With ωB97X-D3(BJ), we obtain for gaseous Ti(SiH3)(OMe)3⁻ (doublet, anion of: trimethoxo(silyl)titanium) a largest O-Ti-Si angle of 108 degrees.